Calculated properties

When La3Sc3As2S (Cm) is calculated with AM05, the computed band gap is 0.0 eV.